When a substrate-free HfO2 film with a thickness of 8 cation layers, cut parallel to the (011) plane of the polar Pca21 crystal (polar axis c, with 3 × (O replaced by 2 F) on each face per 37 Å² cell) is calculated with PBEsol on r2SCAN+rVV10 geometries (remark: not checked against measurements; includes the effect of the field from its faces' net charge), the energy relative to the bulk monoclinic (P21/c) phase and free HF and H2O at 0 K is -125.5 meV per cation.